Calculations on the (001) surface of ZrO2 in P42/nmc (ending in O over Zr) with DFT (r2SCAN) yield a surface formation energy of 1.40 J m⁻². As measured, ZrO2 (tetragonal, P42/nmc) has a mean surface energy of 0.9 J/m² (nanostructure, surface enthalpy, nanocrystalline samples, area from XRD crystallite size, oxide melt solution calorimetry).
Calculations on magnesium ferrite(110) surface in Imma (top layer a half-occupied layer of Fe, then MgFeO4) with r2SCAN+U yield a surface formation energy of 1.46 J m⁻².
Calculations on Sr2AlGeP(10-1) surface in P2_1/m (top layer Ge, then Sr) with r2SCAN+rVV10 yield a surface formation energy of 0.73 J m⁻².
With DFT (r2SCAN), we obtain for Sr6Si2O(10-1) surface in P2_1/c (top layer Sr, then Sr and Sr) a surface formation energy of 0.54 J m⁻².
Calculations on La5Zn2Sn(101) surface in I4/mcm (top layer a half-occupied layer of La, then La and Zn) with DFT (r2SCAN) yield a surface formation energy of 0.95 J m⁻².
Calculations on BaZn(CO3)F2(10-12) surface in P6_3/m (top layer F, then O) with DFT (r2SCAN) yield a surface formation energy of 0.59 J m⁻².
With DFT (r2SCAN), we obtain for the (010) surface of BaCa(BO3)F in Cm (ending in O over CaF) a surface formation energy of 0.92 J m⁻².
Calculations on C7H3AgN2O6(001) surface in P2_1/c (top layer O, then Ag) with r2SCAN+rVV10 yield a surface formation energy of 0.39 J m⁻².
With r2SCAN+rVV10, we obtain for β-K2SO4-type cesium tetrachlorozincate(100) surface (top layer Cs, then 2 Cl, Cl, Zn and Cs) a surface formation energy of 0.32 J m⁻².
With r2SCAN+U+rVV10, we obtain for CoC8O4F4·4H2O(011) surface in P-1 (top layer F, then H) a surface formation energy of 0.25 J m⁻².
Calculations on Ca4MgRh(001) surface in C2/c (top layer Ca, then Ca and MgRh) with DFT (r2SCAN) yield a surface formation energy of 0.73 J m⁻².
Calculations on the (10-10) surface plane of Yb2O2(CN2) in P-3m1 (top layer a half-occupied layer of CN2, then YbO) with DFT (r2SCAN) yield a surface formation energy of 1.16 J m⁻².
With r2SCAN+U, we obtain for CrGeSbO6(110) surface in P4_2nm (top layer 3 O, then Cr2Ge2Sb2O6) a surface formation energy of 1.40 J m⁻².
With DFT (r2SCAN), we obtain for the (101) surface of TiSe in Pnma (ending in Se over Ti2Se) a surface formation energy of 0.82 J m⁻².
Calculations on YCuSb2(001) surface in P4/nmm (top layer a half-occupied layer of Sb, then Y) with DFT (r2SCAN) yield a surface formation energy of 0.69 J m⁻².
With r2SCAN+rVV10, we obtain for C12H16CaK2N12O16(22-1) surface in C2/m (top layer HO (out of HON), then H (out of C2H2ON), CN (out of CHN), HO2, a half-occupied layer of K2C2, HON, H (out of CHN), C2HON (out of C2H2ON), N (out of HON) and CHON) a surface formation energy of 0.28 J m⁻².
With r2SCAN+rVV10, we obtain for the (010) surface of Ba2HoInSe5 in Cmc21 (ending in Se over InSe) a surface formation energy of 0.52 J m⁻².
Calculations on α-ferric oxide(10-11) surface (top layer O, then Fe) with r2SCAN+U yield a surface formation energy of 1.56 J m⁻². When Fe2O3 (R-3c) is measured, the mean surface energy is 1.357 J/m².
Calculations on the (10-14) surface of CoNi3 in R-3m (ending in CoNi3 over CoNi3) with DFT (r2SCAN) yield a surface formation energy of 2.19 J m⁻².
With DFT (r2SCAN), we obtain for Gd2AlGe2(20-1) surface in C2/c (top layer Gd, then Ge) a surface formation energy of 0.96 J m⁻².
Calculations on Na3VOS3(110) surface in Cmc2_1 (top layer NaS, then Na) with DFT (r2SCAN) yield a surface formation energy of 0.31 J m⁻².
With r2SCAN+rVV10, we obtain for the (010) surface of Ba2SnS4 in Ama2 (ending in half a plane of Ba over S) a surface formation energy of 0.56 J m⁻².
With DFT (r2SCAN), we obtain for the (010) surface of TmCd3 in Cmcm (ending in 2 Cd over Tm) a surface formation energy of 0.98 J m⁻².
With DFT (r2SCAN), we obtain for the (10-11) surface of VB3 in R-3m (ending in B over B and B) a surface formation energy of 3.32 J m⁻².